formula, space group, system, functional, result
IrVGe, F-43m, -, DFT-r2SCAN, average phonon frequency of the V atoms 261 cm⁻¹; average phonon frequency of the Ir atoms 145 cm⁻¹; average phonon frequency of the Ge atoms 200 cm⁻¹
La13Gd3O24, C2, -, DFT-r2SCAN, average phonon frequency of the La atoms 141 cm⁻¹; average phonon frequency of the Gd atoms 136 cm⁻¹; average phonon frequency of the O atoms 338 cm⁻¹
Mg2LaH7, P41212, evaluated at temperature T = 300 K, DFT-r2SCAN, lattice component of thermal conductivity (κl) 6.0 W/(m·K); lattice contribution to thermal conductivity in the isotopically pure limit 6.1 W/(m·K); phonon thermal conductivity for a grain size of 100 nm 3.9 W/(m·K); lattice component of thermal diffusivity 3.1 mm²/s; constant-volume heat capacity 1.97 MJ/(m³ K); heat-capacity-weighted relative anharmonic linewidth (% of phonon frequency) 2.8
YBi(BO3)2, R-3, -, DFT-r2SCAN, average energy of the polar longitudinal-optic modes 55 meV